Computed values

Task: estimate the DFT (LDA) result for CuHfPd2 (P4/mmm).
Answer: lowest optical-branch frequency at the BZ center (negative for an imaginary mode) 115.7 cm-1

Q: What does PET-OMat-S (machine-learned potential) give for Al2CoCu (Fm-3m)?
A: The lowest optical-branch frequency at the BZ center (negative for an imaginary mode) is 150.9 cm-1.

Q: What does DFT-PBEsol give for S3SeTeZn5 (R3m) (-1.5% equibiaxial strain in (10-10))?
A: The lowest optical-branch frequency at the BZ center (negative for an imaginary mode) is 32.69 cm-1.

Task: estimate the rev-vdW-DF2 result for In2LiSbTe2 (I-4m2).
Answer: lowest optical-branch frequency at the BZ center (negative for an imaginary mode) 42.36 cm-1